Crystal, Space group, System, expt., Theory, Remark, Result
Cd5ZnSSe5, #8, -1.2% uniaxial strain along [010], -, Stillinger-Weber (force field), -, energy difference ΔE with respect to the unstrained lattice 1.055 meV/atom; applied uniaxial stress (σ > 0 for tension) -1.075 GPa
ordered Sc0.5In0.5N, #156, -, -, PBEsol, -, volumetric mass density 5.274 g/cm3; mean NN distance 2.110 Å; cell length a 3.535 Å; c-axis lattice parameter 5.463 Å; average distance from the In site to its 4 nearest neighbors 2.157 Å
PbSnTe2, Pmma, +0.5% biaxial strain in the (001) plane, -, PET-OMat-S (machine-learned potential), -, volume per atom 34.9 Å3/atom
YAlO3, #167, "+1% biaxial strain in the (0001) plane, other dimensions held", -, HSE06@PBE, -, calculated bandgap 6.97 eV
Li2Au3Cl6, C2/m, at 4.5 GPa, -, PBE, -, volume per atom 20.1 Å3/atom
CaSrTi2O6, Pmm2, "-1.5% biaxial strain in the (001) plane, other dimensions held", -, PET-OMat-S (machine-learned potential), -, energy difference ΔE with respect to the unstrained lattice 6.617 meV/atom; mean in-plane stress (negative in compression) -5.966 GPa
TiBiRu2O6, R3, -, -, PBEsol, -, enthalpy of formation -1.42 eV atom⁻¹
ordered InTe0.25Se0.25S0.5, -, free-standing 2D crystal, -, HSE06@PBE, doubtful, IP 6.29 eV
KScO2, R-3m, +3% uniaxial strain along [1-100], -, LDA, -, calculated bandgap 3.44 eV
RhAl, #221, on the lattice of NiAl, -, LDA, without LO-TO splitting, top zone-centre optical mode 375 cm-1
In4GaAl2Sb7, #160, -, -, PBE, -, calculated bandgap 0.00 eV
Ta3Nb2VN6, #143, -, -, MACE-MPA-0 (machine-learned potential), -, enthalpy of formation -0.95 eV atom⁻¹
ordered AlSb0.75P0.25, #215, -, -, PET-OMAD-S (machine-learned potential), -, compression modulus 57 GPa
Al6P5As, P-4m2, at 2 GPa, -, PBEsol, -, cell length a 3.865 Å; c-axis lattice parameter 16.38 Å; volumetric mass density 2.658 g/cm3; mean NN distance 2.361 Å; min. P–1NN distance 2.356 Å; distance from P to its farthest first-shell neighbor 2.357 Å
Ni3Ga, Pm-3m, -, "Ni3Ga (Pm-3m): saturation moment per atom 0.029 μB (doped with 0.1 at.% Fe; printed per Fe atom, magnetization)", revPBE, -, magnetic moment per atom 0.16 Bohr magnetons per atom
GaAs, #194, -, GaAs (F-43m): formation enthalpy -17 kcal/mol (298 K), PBE, -, enthalpy of formation 0.00 eV atom⁻¹